Simulation summary

compound	space group	system	functional	remark	A_iso(²⁹Si) [MHz]	²⁹Si anisotropic HFCC A_aniso (A∥ = A_iso + 2A_aniso) [MHz]
4H-SiC	P6_3mc, no. 186	P-on-Si substitution adjacent to O in an interstitial position, 4H polytype, charge 0, spin 1/2, on the hexagonal site of Si, about Cs symmetry, nucleus: Si with 4 C at 1.88 to 1.90 Å, 2.71 Å from the atom with the most spin, mean of 2 alike	r²SCAN on HSE06 geometries	this charge is never the stable one; the isotropic part lacks core polarization	-29.7	-0.68
Si	-	substitutional As atom adjacent to a substitutional Zn atom, charge +1, spin 1, about C3v symmetry, nucleus: Si with 4 Si at 2.36 to 2.37 Å, 5.94 Å from the atom with the most spin, mean of 6 alike	PBEsol on HSE06 geometries	the ground state is unsure; probably depends on the cell's size; the isotropic part lacks core polarization	-3.40	-1.74
beta-Si3N4	P63/m	vacancy of N next to interstitial H, charge -1, spin 1/2, on the N site with 3 Si at a mean 1.74 Å, about C1 symmetry, nucleus: Si with 1 H at 1.71 Å and 3 N at 1.77 to 1.81 Å, 2.93 Å from the atom with the most spin	DD-PBE0 on HSE06 geometries	this charge is never the stable one; the isotropic part lacks core polarization	-439	-21.2
low quartz (SiO2)	-	As-on-Si substitution, charge 0, spin 1/2, about C2 symmetry, nucleus: Si with 4 O at 1.61 to 1.62 Å, 4.73 Å from the atom with the most spin, mean of 2 alike	r²SCAN on HSE06 geometries	this charge is never the stable one; the isotropic part lacks core polarization	0.50	-0.13